Computed values

## electron-induced dipolar dissociation of gaseous GeHF into H⁻ and GeF⁺
PBE0-D3(BJ)//ωB97X-D3(BJ) results
remark: not checked against measurements
0 K thermochemical limit for the reaction: 9.69 eV

## gas-phase dissociative electron attachment e⁻ + n-C5H12 → nPr⁻ + C2H5, parent molecule: pentane
r2SCAN-D4//ωB97X-D3(BJ) results
remark: not checked against measurements
0 K thermochemical limit for the reaction: 3.51 eV

## crystalline silicon (Fd-3m) doped to 1.5×10²¹ cm⁻³ with substitutional gallium (3.12 atomic percent), periodic dopants in the neutral charge state, lattice vectors of the r2SCAN-relaxed undoped host, spin-orbit effects omitted
TASK on r2SCAN geometries results
remark: not checked against measurements
VBM shift upon doping, with host-core alignment: 0.233 eV
retained spectral weight at the valence band maximum (VBM): 93 %
VBM weight on Ga: 8.0 %
energy shift of the bottom of the conduction band on doping, with the cores of the host atoms lined up: 0.125 eV
CBM spectral weight: 98 %
atom-projected weight of Ga at the conduction band edge E_C: 3.0 %

## amorphous indium gallium zinc oxide with an atomic ratio of In:Ga:Zn = 4:2:3, Ga atom (bonded to 4 O at 1.80 to 1.89 Å) (the lower in coupling of 2 such), defect-free quenched configuration #2
r2SCAN with semicore states results
remark: such values missed their lab check; a learned potential made the glass
⁷¹Ga quadrupole coupling constant (C_Q): 16.9 MHz

## interstitial H near Si3N4 on polar GaN faces, a-Si3N4 on N-face GaN(000-1), interface 2, 2.5 Å into the Si3N4, q = +1: bonded to 1 N, q = -1: bonded to 1 Si
HISS results
remark: one site in one model; a metastable level in HSE06; the H stays a proton, with its electrons on the stack's own atoms; its depth differs with its charge; the same calculation in HSE06 missed its lab check
Fermi level position above the GaN VBM where the stable charge state changes between 0 and -1: 2.99 eV

## InGaZnO4 (amorphous), H atom (neighbours Zn at 1.60 Å (which has 3 O), In at 1.96 Å (4 O); nearest O at 2.56 and 2.58 Å) at interstitial H (charge -1; as H on metal; nearest metals Zn at 1.6 Å, In at 2.0 Å, Zn at 2.5 Å, Zn at 2.5 Å and Ga at 3.0 Å)
HSE06 on r2SCAN geometries results
remark: such values missed their lab check, which had only other elements; a learned potential made the glass; usually not the lowest form at this charge
²H QCC (C_Q): 0.055 MHz
asymmetry parameter η of the electric field gradient tensor: 0.64

## OH-terminated amorphous HfO2 (6.7 OH nm⁻²), reaction O-H* + HfCp2Me2 → O-Hf(C5H5)Me2* + CpH (HfCp2Me2 = bis(cyclopentadienyl)dimethylhafnium) at a full inhibitor layer of acetylacetone (enol) (bound by Hacac + OH* → C5H7O2* + H2O; 3.3 per nm²), less one molecule per cell,, surface cell area 1.19 nm², p = 10 Pa
transition-state theory on ωB97M-V//r2SCAN+rVV10 results
remark: not checked against measurements; from a constrained structure, not a true saddle; one patch of a glass that a learned potential made; the final products' energy is unknown; with estimated vibrations
log10 of the site-normalized net reaction rate in s⁻¹ at 150 °C, with competing channels neglected: -46.5
log10 of the site-normalized net reaction rate in s⁻¹ at 250 °C, with competing channels neglected: -38.2
log10 of the site-normalized net reaction rate in s⁻¹ at 350 °C, with competing channels neglected: -32.4

## the reactant complex of the gas-phase reaction SiCl(CH3)3 + Si(O)(OSiH3)3 → SiCl(CH2)(CH3)2 + Si(OH)(OSiH3)3, doublet; second reactant: a molecular model of a non-bridging oxygen, which is an Si-O radical; surface modeled: silica
r2SCAN-D4//ωB97X-D3(BJ) results
remark: not checked against measurements
enthalpy at 298 K with respect to the infinitely separated reactants: -30.2 kJ mol⁻¹

## free pair of neutral oxygen and nickel atoms, pair energy minus the sum of the isolated-atom energies, lowest state found
scalar-relativistic r2SCAN results
remark: not checked against measurements
interaction potential at an internuclear distance of 0.4 Å: 882.1 eV
interaction potential at an internuclear distance of 0.45 Å: 609.7 eV
interaction potential at an internuclear distance of 0.5 Å: 427.1 eV
interaction potential at an internuclear distance of 0.6 Å: 220.6 eV
interaction potential at an internuclear distance of 0.7 Å: 121.5 eV
interaction potential at an internuclear distance of 0.8 Å: 69.51 eV

## dissociation of adsorbed C2H4 into adsorbed CH2CH and H on Si/Ti-terminated C54 TiSi2(131) (a < b < c setting)
harmonic transition-state theory on RPBE//rev-vdW-DF2 results
remark: the barrier may be too low, as DFT didn't follow the whole path
log10(k_1/s⁻¹), forward step, T = 200 °C: 4.7
log10(k_1/s⁻¹), forward step, T = 300 °C: 6.3
log10(k_1/s⁻¹), forward step, T = 400 °C: 7.4
log10(k_rev/s⁻¹) at 300 °C, per site at unit coverages: 6.0
log₁₀ of the surface reaction probability per collision from the gas phase at 300 °C: -5.8

## B-Ta2O5, W on the Ta site
HSE06 results
emission FWHM at 300 K for hole capture in charge state 0: 0.72 eV

## OH-terminated amorphous SiO2 (4.1 OH nm⁻²), MoCl5 adsorbed on a full inhibitor layer of HCOOH (bound by HCOOH + OH* → CHO2* + H2O; 4.1 per nm²), lateral cell area: 1.45 nm²
HSE06-D3(BJ)//r2SCAN+rVV10 results
remark: not checked against measurements; one patch of a glass that a learned potential made; the slab has a lower form
E_ads of the molecule (negative = bound): -0.96 eV